Computed values

DFT (PBEsol) gives the neutral Hᵢ defect in orthorhombic Sn₃HfO₈ (space group Cmmm, orthorhombic) (vs. pure elements, 24 atoms/cell) (remark: doubtful: it includes the strain energy of another functional's geometry) an E_form of 0.7 eV.
DFT (PBEsol) predicts that the neutral V_Zr defect in monoclinic ZrO₂ (space group P2₁/c, monoclinic) (supercell of 24 atoms) has a total spin magnetic moment of the cell of 4 Bohr magnetons and a maximum site-projected spin moment of 0.834 Bohr magnetons.
DFT (r2SCAN) gives triclinic Na₂H₆SeSO₁₀ (space group P1, triclinic) a G_VRH of 12.95 GPa, a VRH Young's modulus of 33.62 GPa, a mixing enthalpy with respect to Cc NaH₃SO₅ and Cc NaH₃SeO₅ of 0.535 meV per atom, a Poisson's ratio from the Hill-averaged bulk and shear moduli of 0.298, a longitudinal sound speed in the polycrystalline material of 4.314 km/s and a polycrystalline shear wave velocity of 2.313 km/s.
DFT (PBE) gives a (100) slab of tetragonal Ni₂YSi₂ (space group I4/mmm, tetragonal) (slab thickness = 6.0 Å) a mean NN distance of 2.396 angstrom, a slab thickness between the outermost nuclei of 4.207 angstrom and a closest atom–atom distance of 2.221 angstrom.
DFT (PBEsol) gives Mg substituting for Bi in a sheet of BiSbSeTe2 (1 in 4) (remark: doubtful) a vacuum work function of 5.2 eV.
r²SCAN+rVV10+SOC gives the In_Pd defect in monoclinic NiPdSi₂ (space group P2₁/m, monoclinic) (1/8 substitution) a density of states N(E) averaged over approximately EF ± 0.4 eV of 0.344 states/eV per atom.
DFT (r2SCAN) predicts that the neutral V_Cu defect in orthorhombic AlInCu₂O₄ (space group Pnnm, orthorhombic) (vs. pure elements, 32 atoms/cell) (remark: doubtful: it includes the strain energy of another functional's geometry) has an E_form of 1.5 eV.
DFT (LDA) predicts that a slab cut parallel to the (0001) plane of VSi₂ (thickness ~10 Å, Mo replacing the outermost V atoms) (remark: doubtful) has a density of states N(E) averaged over approximately EF ± 0.2 eV of 0.592 states/eV per atom.
DFT (PBEsol) gives a (100) slab of tetragonal FeZrRbAs₂ (space group I-4m2, tetragonal) (slab thickness = 6.3 Å) a total magnetic moment per atom of 0.5 μB/atom.
MACE-MPA-0 (machine-learned potential) gives Ga substituting for Pb in PbF2 (space group Immm) (under +1.6% of biaxial strain in the (110) plane, 1 in 8) a substitution energy E_sub of 1.2 eV.
DFT (r2SCAN) predicts that hexagonal Be (space group P6₃/mmc, hexagonal) has a density of states N(E) averaged over approximately EF ± 0.2 eV of 0.064 states/eV per atom.
DFT (r2SCAN) gives the neutral V_In defect in calcite-type InBO₃ (vs. pure elements, 40 atoms/cell) an E_form of 10.6 eV.
DFT (PBEsol) gives diamond-cubic Ge (space group Fd-3m) a density of states N(E) averaged over approximately EF ± 0.4 eV of 0.041 states/eV per atom and a largest normal-mode wavenumber at the simulation cell's Brillouin-zone center of 288.0 cm⁻¹.
PBE+D3 predicts that the (001) surface of Sr2CuO3 (space group Immm) (12.7 Å film) has a surface energy of 0.8 J m-2.
hybrid DFT (HSE06) predicts that ReNCl4 (space group I4) has a calculated energy gap between occupied and unoccupied states of 1.803 eV.
DFT (PBE) gives the neutral V_O defect (5-fold site) in rhombohedral Al₂YLaO₆ (space group R32, rhombohedral) (vs. pure elements, 40 atoms/cell) an E_form of 6.2 eV.